mBEEF gives MnCo4Al2Cd (Pmmm, orthorhombic) (constrained to the MnCo4Al2In lattice) a density of states N(E) averaged over approximately E_F ± 0.2 eV of 0.536 states/eV per atom, a spin polarisation in the vicinity of the Fermi level of -1.79 % and a highest spin magnetic moment among all atomic sites of 3.206 Bohr magnetons.

As measured, Ta (Im-3m) has a shear modulus of 70 GPa and a Young's modulus of 190 GPa. As measured, Ta (body-centered cubic, Im-3m) has a Poisson's ratio of 0.35. SevenNet-l3i5 (machine-learned potential) gives Ta (Fd-3m, cubic) a Voigt–Reuss–Hill shear modulus of 57.47 GPa, a polycrystalline Young's modulus (Hill) of 158.2 GPa, an elastic stiffness c11 of 271.8 GPa, an elastic stiffness c12 of 184.2 GPa, an elastic stiffness c44 of 68.95 GPa and an isotropic Poisson ratio (VRH) of 0.377.

PET-OMat-S (machine-learned potential) predicts that CoCu6Al7 (P2/m) (+1.5% biaxial strain in the (001) plane) has a volume of 13.0 Å^3/atom.

HSE06 predicts that Ba2Sr2Se3Te (I4/mmm, tetragonal) (at a pressure of 6 GPa) has an average electron effective mass of 0.35 mₑ.

r²SCAN predicts that K2PbF2I4 (I4/mmm, tetragonal) has an average electron effective mass of 0.35 mₑ.

r2SCAN+D4 predicts that C2H7N3O2 (P-1, triclinic) (at a pressure of 1 GPa) (remark: doubtful) has a hole effective mass m_h* harmonically averaged over directions of 3.176 mₑ.

r²SCAN gives Y2Pt4PbGa (P312) a volume of 19.9 Å^3/atom.

SOGGA predicts that RuCo6Ni (P4/mmm, tetragonal) has a volume of 10.5 Å^3/atom.